Simulation summary

- Ni2ZnO4 (I4_1/a, no. 88), (1 1 0) facet, terminated by a half layer of Zn, with O beneath: DFT-r2SCAN surface relaxation Δz of the outer Zn atoms (relative to the slab center, outward positive) -0.72 angstrom
- Ti4C3N (R-3m, no. 166), (0001) facet, terminated by a half layer of N, with Ti beneath: DFT-r2SCAN surface relaxation Δz of the outer N atoms (relative to the slab center, outward positive) -0.27 angstrom
- Ir2ThSi2 (P4/nmm, no. 129), (1 1 2) facet, IrSi-terminated, with Th2Ir2Si2 beneath: DFT-r2SCAN surface relaxation Δz of the outer Si atoms (relative to the slab center, outward positive) -0.06 angstrom, surface relaxation Δz of the outer Ir atoms (relative to the slab center, outward positive) -0.15 angstrom
- BaGe (Cmcm, no. 63), (0 0 1) facet, BaGe-terminated, with BaGe beneath: DFT-r2SCAN surface relaxation Δz of the outer Ba atoms (relative to the slab center, outward positive) 0.27 angstrom, surface relaxation Δz of the outer Ge atoms (relative to the slab center, outward positive) -0.14 angstrom
- SrBi2O6 (P-31m), (10-11) surface, ending in O over O and Bi: DFT-r2SCAN surface relaxation Δz of the outer O atoms (relative to the slab center, outward positive) -0.07 angstrom
- Al3NiY (Pnma, no. 62), (0 0 1) facet, Y-terminated, with Al beneath: DFT-r2SCAN surface relaxation Δz of the outer Y atoms (relative to the slab center, outward positive) -0.27 angstrom
- BiGeTe3 (P-31m, no. 162), (0001) facet, terminated by 3 Te, with Ge beneath: r2SCAN+rVV10 surface relaxation Δz of the outer Te atoms (relative to the slab center, outward positive) 0.01 angstrom
- Li2SnO6H6 (P2_1/c, no. 14), (0 1 0) facet, H-terminated, with a half layer of Li2O4H2, H, O and Sn beneath: DFT-r2SCAN surface relaxation Δz of the outer H atoms (relative to the slab center, outward positive) -0.10 angstrom
- cubic MnKF3, (1 1 0) facet, terminated by a half layer of F, with KMnF beneath: r2SCAN+U surface relaxation Δz of the outer F atoms (relative to the slab center, outward positive) -0.48 angstrom
- InAu3Ca3 (Pnma, no. 62), (0 0 1) facet, terminated by a half layer of Ca, with Au beneath: DFT-r2SCAN surface relaxation Δz of the outer Ca atoms (relative to the slab center, outward positive) 0.04 angstrom
- ULiN2 (I4_1/amd, no. 141), (1 0 3) facet, U-terminated, with N beneath: DFT-r2SCAN surface relaxation Δz of the outer U atoms (relative to the slab center, outward positive) -0.18 angstrom
- AgLa3GeS7 (P6_3, no. 173), (11-20) facet, terminated by a half layer of Ag2Ge2S2, with S beneath: DFT-r2SCAN surface relaxation Δz of the outer Ag atoms (relative to the slab center, outward positive) -0.13 angstrom, surface relaxation Δz of the outer S atoms (relative to the slab center, outward positive) -0.42 angstrom, surface relaxation Δz of the outer Ge atoms (relative to the slab center, outward positive) -1.02 angstrom
- Na2Te2O5 (C2/c, no. 15), (1 0 0) facet, O-terminated, with NaO beneath: DFT-r2SCAN surface relaxation Δz of the outer O atoms (relative to the slab center, outward positive) 0.04 angstrom
- Pd5Ni2 (I4/mmm, no. 139), (1 0 7) facet, NiPd2-terminated, with Pd beneath: DFT-r2SCAN surface relaxation Δz of the outer Pd atoms (relative to the slab center, outward positive) -0.01 angstrom, surface relaxation Δz of the outer Ni atoms (relative to the slab center, outward positive) -0.17 angstrom
- CaBaAs2 (P-6m2, no. 187), (0001) facet, terminated by a half layer of Ba, with As beneath: r2SCAN+rVV10 (remark: The ionisation energy lies outside the usual range, so it may be wrong) surface relaxation Δz of the outer Ba atoms (relative to the slab center, outward positive) -0.39 angstrom
- tetragonal Cu3YBa2O6, (1 0 1) facet, CuO-terminated, with Ba beneath: DFT-r2SCAN surface relaxation Δz of the outer Cu atoms (relative to the slab center, outward positive) -0.14 angstrom, surface relaxation Δz of the outer O atoms (relative to the slab center, outward positive) -0.12 angstrom
- Ba2FeNi2N2 (Cmce), (110) surface, ending in half a plane of Fe over N: DFT-r2SCAN surface relaxation Δz of the outer Fe atoms (relative to the slab center, outward positive) -0.27 angstrom
- MoCaF6 (R-3, no. 148), (01-12) facet, F-terminated, with 2 F beneath: r2SCAN+U surface relaxation Δz of the outer F atoms (relative to the slab center, outward positive) 0.02 angstrom
- AgCuZrTe3 (C2/m), (40-1) surface, ending in Te over Cu and Te: r2SCAN+rVV10 surface relaxation Δz of the outer Te atoms (relative to the slab center, outward positive) 0.07 angstrom
- Ge3N4 (I-43d, no. 220), (1 1 0) facet, terminated by a half layer of Ge, with Ge and N beneath: DFT-r2SCAN surface relaxation Δz of the outer Ge atoms (relative to the slab center, outward positive) -0.05 angstrom
- HoKP4O12 (C2/c, no. 15), (1 1 0) facet, O-terminated, with Ho beneath: DFT-r2SCAN surface relaxation Δz of the outer O atoms (relative to the slab center, outward positive) 0.11 angstrom
- AgHfO5P (C2/c, no. 15), (1 0 0) facet, O-terminated, with O and AgHfOP beneath: DFT-r2SCAN surface relaxation Δz of the outer O atoms (relative to the slab center, outward positive) 0.02 angstrom
- Tb2BiO2 (I4/mmm), (103) surface, ending in O over Tb2Bi: DFT-r2SCAN surface relaxation Δz of the outer O atoms (relative to the slab center, outward positive) 0.02 angstrom
- TbNiGa (Pnma), (100) surface, ending in Tb over Ga: DFT-r2SCAN surface relaxation Δz of the outer Tb atoms (relative to the slab center, outward positive) -0.22 angstrom
- cubic Laves phase Rh2Eu, (1 1 1) facet, terminated by a half layer of Rh, with Eu beneath: DFT-r2SCAN surface relaxation Δz of the outer Rh atoms (relative to the slab center, outward positive) -0.18 angstrom
- Co2HoSi2 (I4/mmm, no. 139), (1 0 3) facet, Co-terminated, with Si beneath: DFT-r2SCAN surface relaxation Δz of the outer Co atoms (relative to the slab center, outward positive) -0.26 angstrom
- Eu2Cu(SO4)2(TeO3)2 (P-1), (011) surface, ending in half a plane of O over O, half a plane of S, O, half a plane of O and Eu: DFT-r2SCAN surface relaxation Δz of the outer O atoms (relative to the slab center, outward positive) -0.11 angstrom
- antiperovskite Sr3SnO (Pm-3m), (100) surface, ending in half a plane of Sr2O over SrSn: r2SCAN+rVV10 surface relaxation Δz of the outer O atoms (relative to the slab center, outward positive) -0.20 angstrom, surface relaxation Δz of the outer Sr atoms (relative to the slab center, outward positive) -0.19 angstrom
- ScGe (Cmcm, no. 63), (0 1 0) facet, Sc-terminated, with Ge beneath: DFT-r2SCAN surface relaxation Δz of the outer Sc atoms (relative to the slab center, outward positive) -0.13 angstrom
- C14H20CoCuN4O12 (P-1, no. 2), (1 0 0) facet, O-terminated, with H and HO beneath: r2SCAN+rVV10 surface relaxation Δz of the outer O atoms (relative to the slab center, outward positive) -0.30 angstrom
- Y3As2Te (P-3m1), (10-12) surface, ending in Y over YAs2Te: r2SCAN+rVV10 surface relaxation Δz of the outer Y atoms (relative to the slab center, outward positive) -0.21 angstrom
- Zn4Pd4La3 (Immm, no. 71), (0 1 1) facet, LaZn-terminated, with Pd beneath: DFT-r2SCAN surface relaxation Δz of the outer Zn atoms (relative to the slab center, outward positive) -0.17 angstrom, surface relaxation Δz of the outer La atoms (relative to the slab center, outward positive) -0.07 angstrom